Within r²SCAN, Ag diffusion along the Σ7 (321)[-111] symmetric tilt grain boundary in fcc Au (remark: this method missed its lab check; may depend on the cell's width) is found to have an activation energy in the easiest direction minus the bulk value of -0.24 eV and an E_a,gb(min) − E_a,bulk + ΔE_seg of -0.25 eV.

O diffusion along the Σ13 (431)[-111] symmetric tilt grain boundary in bcc Mo was studied in r²SCAN (remark: this method missed its lab check; the saddle lies below the minimum in this method, so it's no true barrier), where its activation energy in the easiest direction minus the bulk value equals 0.85 eV and its E_a,gb(min) − E_a,bulk + ΔE_seg equals -1.44 eV.